Calculated properties

Formula & Space group & Case & Theory & Remark & Result & lab value \\
\hline
CaLa2Co & R3m & - & r2SCAN & the magnetic order is undecided & net magnetic moment μ 0.09 Bohr magnetons per atom & - \\
rhombohedral ordered ZnTe0.5Se0.5 & R3m & - & HSE06 & - & computed Eg (direct) 1.47 eV; density ρ 5.38 g/cm³; energy relative to competing phases 30 meV per atom & ZnTe0.5Se0.5 (alloy, F-43m): band gap 2.12 eV \\
orthorhombic Pt3Si2 & Cmcm & - & r²SCAN, from the optical spectrum & - & Drude plasma energy ħω_p 5.60 eV & - \\
cubic Co(321) slab & Im-3m & - & r2SCAN & - & surface energy 2.72 J/m² & Co (phase not stated): mean surface energy 2.282 J/m² (high temperature, printed temperature unit doubtful) \\
monoclinic HgCd2S3 & Cc & - & r²SCAN+rVV10 & - & density ρ 5.73 g/cm³; energy relative to competing phases 19 meV per atom; E_coh per atom 2.68 eV per atom & - \\
tetragonal BiSc2O2(103) slab & I4/mmm & - & r²SCAN+rVV10 & - & work function φ 3.82 eV & - \\
tetragonal CuHg2InSe4 & I-42m & temperature: 300 & Boltzmann equation in the hybrid HSE06 & - & HSE06-BTE average phonon linewidth normalized by frequency at 300 K 4.68 %; coherence fraction κC/κL at 300 K (HSE06, BTE) 6.54 % & - \\
monoclinic Ba2VCl6 & P2_1/c & - & HSE06 & - & computed E_gap 4.38 eV & - \\